Calculated properties

Q: What does DFT (r2SCAN) give for strontium replacing boron in monoclinic Al7BN8 in Cm (ordered alloy)?
A: The Bader charge on Sr for defect charge state q = -1 is 1.41 e.

Task: estimate the DFT (r2SCAN) result for Sr on Sc's site in cubic Sc2O3 in Ia-3 (on the 8a site with 6 O neighbours at a mean 2.12 Å).
Answer: Bader charge on Sr for defect charge state q = +1 1.57 e and Bader charge on Sr for defect charge state q = -1 1.55 e

Q: What does r2SCAN+rVV10 give for strontium replacing lead in rocksalt lead(II) selenide?
A: The Bader charge on Sr for defect charge state q = 0 is 1.49 e.